Calculated properties

When a surface Rh atom (bonded to H and 9 Rh; level with the adsorbate-free surface's top heavy atom; one of 2 alike) beside reacted MeSH (split into CH3S (on Rh) and H (on Rh)) on clean Rh(111) surface (coverage 1.01 per nm²) is calculated with RPBE ΔSCF on r2SCAN+rVV10 geometries (remark: its lab check passed, but had no case like this; other products may be lower), the Rh 3d5/2 core-level binding energy (CLBE, Fermi-level reference, aligned to one measured peak) is 306.82 eV and the Rh 3d5/2 core-level shift with respect to the substrate line is -0.40 eV.